Calculated properties

crystal, symmetry, method, E_f [eV atom⁻¹]
Pd8ZnAl2, Immm, r²SCAN, -0.56